Computed values

compound & symmetry & case & theory & remark & result \\
\hline
Li2SiTeO6 & R3 & - & r2SCAN & - & a 4.892 Å; c-axis lattice parameter 14.24 Å \\
In$_{7}$GaSe$_{4}$S$_{4}$ & P1 & neutral vacant indium site (VIn) (site 2 of 7), 32 atoms per supercell & LDA & - & computed width of the largest electronic gap close to E$_{F}$ 0.337 eV; computed gap between the highest occupied and lowest unoccupied levels 0.000 eV \\
Fe$_{2}$Pd$_{8}$Sb(001) surface & C2/m & 11.8 Å slab & r2SCAN & - & E$_{surf}$ 1.8 J/m² \\
TiNbVIr & F-43m & (110) surface, 10.9 Å film & SOGGA & - & DOS within ~0.2 eV of E$_{F}$ 0.955 states/eV per atom \\
K$_{2}$Cd$_{3}$SnP$_{4}$ & Cm & - & PBEsol & - & G$_{VRH}$ 22.05 GPa; VRH Young's modulus 55.35 GPa; Poisson's ratio (Voigt–Reuss–Hill average) 0.255; longitudinal acoustic velocity (polycrystalline average) 3.940 km/s; transverse wave speed c$_{T}$ in a polycrystalline solid 2.259 km/s; Debye temperature (elastic) 254.5 K \\
Br1 Ce1 Cs2 I5 & Cm & - & SOGGA & - & ΔE$_{f}$ -1.6 eV/atom \\
NbW$_{2}$Mo$_{2}$S$_{10}$ & Cm & two-dimensional crystal, 1L & HSE06+D3(BJ) & doubtful: it includes the strain energy of another functional's geometry & ΔE$_{f}$ -0.9 eV/atom \\
Ni$_{2}$PtF$_{8}$(001) surface & C2/m & 8.3 Å slab & HSE06 & not the ground state & E$_{surf}$ 0.1 J/m² \\
Na$_{2}$MnSnBr$_{6}$ & R3 & neutral bromine on the tin site (BrSn), 40-atom supercell, elemental reference states & rVV10 & doubtful: it includes the strain energy of another functional's geometry & E$_{form}$ 2.4 eV \\
CoPdNi & C2/m & - & PBEsol & - & frequency of the lowest Γ-point optical mode (negative values denote imaginary frequencies) 124.0 1/cm \\
AgIn$_{2}$Ga$_{9}$ & P4/mmm & neutral vacant gallium site (VGa) (site 2 of 4), 24-atom supercell, elemental reference states & r²SCAN+D3(BJ)-ATM & - & E$_{form}$ -0.1 eV \\
CsVS$_{2}$(100) surface & C2/c & 10.2 Å slab & PBEsol & - & DOS within ~0.2 eV of E$_{F}$ 0.495 states/eV per atom; maximum atom-resolved spin moment 0.578 Bohr magnetons \\